| crystal | space group | case | method | result |
|---|---|---|---|---|
| MnCo5Al4(110) surface | P4/mmm, #123 | slab: large | learned potential, on a structure that it relaxed and DFT didn't | N adsorption energy from a machine-learned potential (geometry optimized with that potential, not DFT) -1.31 eV; O adsorption energy from a machine-learned potential (geometry optimized with that potential, not DFT) -0.85 eV; adsorption energy of N relative to that of O from a machine-learned potential, on a structure relaxed with that potential rather than DFT -0.45 eV |
| Fe2CrAl(110) surface | Fm-3m, #225 | slab: large | learned potential, on a structure that it relaxed and DFT didn't | N adsorption energy from a machine-learned potential (geometry optimized with that potential, not DFT) -1.44 eV; O adsorption energy from a machine-learned potential (geometry optimized with that potential, not DFT) -1.17 eV; adsorption energy of N relative to that of O from a machine-learned potential, on a structure relaxed with that potential rather than DFT -0.27 eV |
| NdMnSi(001) surface | P4/nmm, #129 | slab: large | learned potential, on a structure that it relaxed and DFT didn't | N adsorption energy from a machine-learned potential (geometry optimized with that potential, not DFT) -0.99 eV; O adsorption energy from a machine-learned potential (geometry optimized with that potential, not DFT) -1.47 eV; adsorption energy of N relative to that of O from a machine-learned potential, on a structure relaxed with that potential rather than DFT 0.478 eV |
| Ho5GaS4(310) surface | I4/m, #87 | - | learned potential, on a structure that it relaxed and DFT didn't | N adsorption energy from a machine-learned potential (geometry optimized with that potential, not DFT) -0.49 eV |
| PrRh2Ge2(001) surface | I4/mmm, #139 | - | learned potential, on a structure that it relaxed and DFT didn't | N adsorption energy from a machine-learned potential (geometry optimized with that potential, not DFT) -0.78 eV; O adsorption energy from a machine-learned potential (geometry optimized with that potential, not DFT) -1.40 eV; adsorption energy of N relative to that of O from a machine-learned potential, on a structure relaxed with that potential rather than DFT 0.62 eV |
| Fe2BeSi(100) surface | I4/mmm, #139 | slab: large | learned potential, on a structure that it relaxed and DFT didn't | N adsorption energy from a machine-learned potential (geometry optimized with that potential, not DFT) -0.56 eV; O adsorption energy from a machine-learned potential (geometry optimized with that potential, not DFT) -1.17 eV; adsorption energy of N relative to that of O from a machine-learned potential, on a structure relaxed with that potential rather than DFT 0.608 eV |
| MnGa2(001) surface | P4/mmm, #123 | slab: large | learned potential, on a structure that it relaxed and DFT didn't | N adsorption energy from a machine-learned potential (geometry optimized with that potential, not DFT) 0.84 eV; O adsorption energy from a machine-learned potential (geometry optimized with that potential, not DFT) 0.23 eV; adsorption energy of N relative to that of O from a machine-learned potential, on a structure relaxed with that potential rather than DFT 0.61 eV |